compound  case  theory  remark  Cl 2p3/2 XPS binding energy referred to the vacuum level of the surface before adsorption and calibrated to a single measured peak [eV]
hydroxylated α-Al$_{2}$O$_{3}$(0001) termination with 15.3 μ-OH/nm²  Cl atom (bonded to Ga; accepting 2 H bonds from O) of intact adsorbed GaCl, coverage 0.73 per nm²  r²SCAN ΔSCF on r²SCAN+rVV10 geometries  its lab check passed, but had no case like this; partly dissociated, with a bond stretched by over 18%  201.66